Calculations on MoCl<sub>5</sub>(ads) → MoCl<sub>4</sub>(ads) + Cl(ads) on Mo(110) at a CO precoverage of 5.3 nm⁻² (1.12 nm² surface supercell) with harmonic transition-state theory on RPBE//rev-vdW-DF2 (remark: any barrier to entering the layer is left out; may be too fast, as any rise to the separated fragments isn't counted) yield a log10(reaction probability per collision from the gas) at 300 °C, site blocking by the layer ignored of 0.0.
With harmonic transition-state theory on RPBE//rev-vdW-DF2, we obtain for the reaction H2* → 2 H* on Rh(211) precovered with 7.5 O per nm² (1.07 nm² cell) (remark: any barrier to entering the layer is left out) a log10(reaction probability per collision from the gas) at 300 °C, site blocking by the layer ignored of -1.5.
With harmonic transition-state theory on optB88-vdW//rev-vdW-DF2, we obtain for the reaction Ru(PhEt)(chd)* → Ru(PhEt)* + chd* on Ru(10-15) precovered with 1.2 PhEt per nm² (1.69 nm² cell, PhEt: ethylbenzene, chd: 1,3-cyclohexadiene) (remark: the same calculation in rev-vdW-DF2 missed its lab check on clean surfaces' barriers; close to its periodic image, so may depend on the cell's size; may be too fast, as any rise to the separated fragments isn't counted) a log10(reaction probability per collision from the gas) at 300 °C, site blocking by the layer ignored of 0.0.
With harmonic transition-state theory on optB88-vdW//rev-vdW-DF2, we obtain for SiHCl<sub>3</sub>* → SiHCl<sub>2</sub>* + Cl* on TaSi<sub>2</sub>(10-12), Si-terminated, 7.9 CH<sub>3</sub> nm⁻² precoverage (1.53 nm² surface supercell) (remark: the same calculation in rev-vdW-DF2 missed its lab check on clean surfaces' barriers; the layer has a lower arrangement that the search missed; the barrier may be too high, as the path starts above the reactants' lowest state; the surface itself rearranges; the layer rearranges into a higher form than its reference, and a lower one may exist; the barrier may be too low, as DFT didn't follow the whole path) a log10(reaction probability per collision from the gas) at 300 °C, site blocking by the layer ignored of -14.5.
Calculations on CH<sub>3</sub>CH(CH<sub>3</sub>)OH(ads) → CH<sub>3</sub>C(CH<sub>3</sub>)OH(ads) + H(ads) on Ir(111) with 1.9 nm⁻² of preadsorbed hexafluoroacetylacetonate (1.61 nm² cell, hfac: hexafluoroacetylacetonate) with harmonic transition-state theory on optB88-vdW//rev-vdW-DF2 (remark: the same calculation in rev-vdW-DF2 missed its lab check on clean surfaces' barriers; the barrier may be too low, as DFT didn't follow the whole path; any barrier to entering the layer is left out; may be too fast, as any rise to the separated fragments isn't counted) yield a log10(reaction probability per collision from the gas) at 300 °C, site blocking by the layer ignored of 0.0.
Calculations on Al(CH<sub>3</sub>)<sub>2</sub>Cl* dissociation to Al(CH<sub>3</sub>)<sub>2</sub>* and Cl* on the Al/Sc-terminated Al<sub>3</sub>Sc(111) surface at a preadsorbed CH<sub>3</sub> coverage of 8.6 nm⁻² (1.16 nm² surface supercell) with harmonic transition-state theory on RPBE//rev-vdW-DF2 (remark: may be too fast, as any rise to the separated fragments isn't counted) yield a log10(reaction probability per collision from the gas) at 300 °C, site blocking by the layer ignored of -25.8.
With harmonic transition-state theory on r2SCAN+rVV10//rev-vdW-DF2, we obtain for the reaction Ni(tmeda)Cl2* → NiCl2* + tmeda* on Ni/Si-terminated NiSi(111) precovered with 2.6 Si per nm² (1.54 nm² cell, tmeda: tetramethylethylenediamine) (remark: the same calculation in rev-vdW-DF2 missed its lab check on clean surfaces' barriers; the saddle has no imaginary mode on a rigid slab; the surface itself rearranges; DFT didn't follow the whole path; may be too fast, as any rise to the separated fragments isn't counted; may be bound too weakly, as this method favours another spin; further bonds break past the saddle) a base-10 logarithm of the reactive sticking coefficient at 300 °C of -0.3.
Calculations on SiH<sub>3</sub>CH<sub>3</sub>* → SiH<sub>2</sub>CH<sub>3</sub>* + H* on Si-terminated PtSi(011) (b < a < c) with 17.7 Pt nm⁻² preadsorbed (1.58 nm² surface supercell) with harmonic transition-state theory on optB88-vdW//rev-vdW-DF2 (remark: the same calculation in rev-vdW-DF2 missed its lab check on clean surfaces' barriers; no saddle was found on the path) yield a base-10 logarithm of the reactive sticking coefficient at 300 °C of 0.0.
With harmonic transition-state theory on rev-vdW-DF2, we obtain for the (hexafluoroacetylacetonato)(1,5-cyclooctadiene) Cu H-loss step Cu(hfac)(cod)* → Cu(cyclo[CCH<sub>2</sub>CH<sub>2</sub>CHCHCH<sub>2</sub>CH<sub>2</sub>CH])(hfac)* + H* on Al-terminated θ-CuAl<sub>2</sub>(001) precovered with 3.8 C<sub>2</sub>H<sub>5</sub> per nm² (1.83 nm² cell, cod: 1,5-cyclooctadiene, hfac: hexafluoroacetylacetonate) (remark: this method missed its lab check on clean surfaces' barriers; the barrier may be too high, as the path starts above the reactants' lowest state; the surface itself rearranges; the layer rearranges into a higher form than its reference, and a lower one may exist; may be too fast, as any rise to the separated fragments isn't counted) a log10(reaction probability per collision from the gas) at 300 °C, site blocking by the layer ignored of 0.0.
Calculations on the reaction MoCl4* → MoCl3* + Cl* on Si-terminated tetragonal MoSi2(112) precovered with 6.5 CH3 per nm² (1.24 nm² cell) with harmonic transition-state theory on optB88-vdW//rev-vdW-DF2 (remark: the same calculation in rev-vdW-DF2 missed its lab check on clean surfaces' barriers; the layer has a lower arrangement that the search missed; the surface itself rearranges; the layer rearranges into a higher form than its reference, and a lower one may exist; may include a further rebuilding of the surface; may be too fast, as any rise to the separated fragments isn't counted) yield a log10(reaction probability per collision from the gas) at 300 °C, site blocking by the layer ignored of -1.5.
Calculations on the reaction Ti(CH3)2Cp2* → Ti(CH3)Cp2* + CH3* on Si-terminated C54-TiSi2(111) precovered with 13.2 H per nm² (1.82 nm² surface supercell) with harmonic transition-state theory on r2SCAN+rVV10//rev-vdW-DF2 (remark: the same calculation in rev-vdW-DF2 missed its lab check on clean surfaces' barriers; the layer has a lower arrangement that the search missed; the surface itself rearranges; counts from the reactant's rearranged layer; the top may be too high, as its layer is in a higher form than the reactant's; the search may have missed a lower arrangement of the layer; may include a further rebuilding of the surface; any barrier to entering the layer is left out; only an estimate, as no saddle converged; may be too fast, as any rise to the separated fragments isn't counted) yield a log10(reaction probability per collision from the gas) at 300 °C, site blocking by the layer ignored of -8.5.
Calculations on the reaction Ru(tmm)(CO)3* → Ru(CH2C(CH)CH2)(CO)3* + H* on Al-terminated RuAl(100) precovered with 14.9 Al per nm² (1.61 nm² cell, tmm: trimethylenemethane) with harmonic transition-state theory on r2SCAN+rVV10//rev-vdW-DF2 (remark: the same calculation in rev-vdW-DF2 missed its lab check on clean surfaces' barriers; the surface itself rearranges; the layer is metastable; a lower path, on which other bonds change too, may exist; may be too fast, as any rise to the separated fragments isn't counted) yield a base-10 logarithm of the reactive sticking coefficient at 300 °C of -1.6.
Calculations on Al(CH<sub>3</sub>)<sub>2</sub>Cl* → Al(CH<sub>3</sub>)<sub>2</sub>* + Cl* on Al<sub>3</sub>Ti(110), Al-terminated, 3.6 CH<sub>3</sub>CH(CH<sub>3</sub>)O nm⁻² precoverage (1.4 nm² surface supercell) with harmonic transition-state theory on rev-vdW-DF2 (remark: this method missed its lab check on clean surfaces' barriers; the saddle has no imaginary mode on a rigid slab; the layer rearranges into a higher form than its reference, and a lower one may exist; any barrier to entering the layer is left out; may be too fast, as any rise to the separated fragments isn't counted) yield a log10(reaction probability per collision from the gas) at 300 °C, site blocking by the layer ignored of -3.2.
Calculations on the reaction CoCp2* → Co(Cp)* + (Cp)* on Co/Si-terminated CoSi(100) precovered with 6.4 Cl per nm² (1.56 nm² surface supercell) with harmonic transition-state theory on rev-vdW-DF2 (remark: this method missed its lab check on clean surfaces' barriers; any barrier to entering the layer is left out; DFT didn't follow the whole path; may be too fast, as any rise to the separated fragments isn't counted) yield a log10(reaction probability per collision from the gas) at 300 °C, site blocking by the layer ignored of -7.6.
Calculations on Cl loss from NbCl<sub>5</sub>* to give NbCl<sub>4</sub>* and Cl* on the Si-terminated (10-12) facet of NbSi<sub>2</sub> already carrying 5.2 I adatoms per nm² (1.53 nm² surface supercell) with harmonic transition-state theory on rev-vdW-DF2 (remark: this method missed its lab check on clean surfaces' barriers; any barrier to entering the layer is left out; only an estimate, as no saddle converged; may be too fast, as any rise to the separated fragments isn't counted) yield a log10(reaction probability per collision from the gas) at 300 °C, site blocking by the layer ignored of -0.6.
With harmonic transition-state theory on RPBE//rev-vdW-DF2, we obtain for the reaction SiH<sub>3</sub>CH<sub>3</sub>* → CH<sub>3</sub>* + SiH<sub>3</sub>* on Si-terminated tetragonal WSi<sub>2</sub>(112) precovered with 6.4 Br per nm² (1.24 nm² surface supercell) (remark: the layer has a lower arrangement that the search missed; the surface itself rearranges; the layer rearranges into a higher form than its reference, and a lower one may exist; only an estimate, as no saddle converged) a log10(reaction probability per collision from the gas) at 300 °C, site blocking by the layer ignored of -37.2.